Simulation summary

[PBEsol] Bi1 Ge1 Sb1 Te4 (space group I-4m2, #119): atomic volume = 32 Å³ per atom
[PBE] Co2 Si2 Zr1 (space group I4/mmm, #139), -2% (001) biaxial strain: atomic volume = 13 Å³ per atom